With LDA, we obtain for ZnPb2S2Se (C2, No. 5) an energy of formation of -0.55 eV/atom.